Calculated properties

Within r2SCAN meta-GGA, SrLaCuZnSi2 in No. 156 is found to have an average volume per atom of 22.6 Å³/atom.

NdCo2Al in No. 12 was studied in r2SCAN meta-GGA, where its crystal density equals 7.07 g/cm³, its energy relative to competing phases equals 98 meV/atom and its density of states at the Fermi level equals 0.60 per eV per atom.

Ga3SbBr6 in No. 4 was studied in HSE06 hybrid DFT, where its calculated lowest direct bandgap equals 3.33 eV.

Within r2SCAN meta-GGA, MoGaGe in No. 43 (slab: large) is found to have a meta-GGA (r2SCAN) adsorption energy for *O of -0.51 eV.

Ti16Ga7C8Cl in No. 187 was studied in DFT (PBEsol), where its average volume per atom equals 13.2 Å³/atom.

Within r2SCAN meta-GGA, BaMgC in No. 129 is found to have a shear modulus of 13 GPa and a Young's modulus of elasticity of 33 GPa.

Within r2SCAN meta-GGA, WMnIr2 in No. 123 is found to have a majority-minus-minority spin polarisation of the current of 0.00 %, a lowest intraband plasma frequency over all polarization directions of 2.55 eV, a max. eigenvalue of the ω_p tensor of 5.67 eV, a ρ × λ of 11.9 10⁻¹⁶ Ω m², a best-axis ρλ product of 9.0 10⁻¹⁶ Ω m² and a resistivity–mean free path product along the least favorable axis of 33.7 10⁻¹⁶ Ω m².

Within HSE06 with spin-orbit coupling where it matters, over all directions, orthorhombic perovskite neodymium indate (remark: without spin-orbit coupling) is found to have an electron effective mass m* of 0.40 m_e.

Within HSE06 hybrid DFT, CsTh2P3 in No. 164 is found to have a magnetic moment per atom of 0.00 Bohr magnetons per atom.

The (20-1) surface of Ti2Si2O7 in C2/m was studied in r2SCAN meta-GGA, where its E_surf equals 1.10 J m⁻².

Al2TeO6 in No. 150 was studied in r2SCAN meta-GGA, where its shear modulus equals 130 GPa and its Young's modulus of elasticity equals 324 GPa.

Cd4B6O13 in No. 217 was studied in HSE06 hybrid DFT, where its calculated band gap equals 4.21 eV.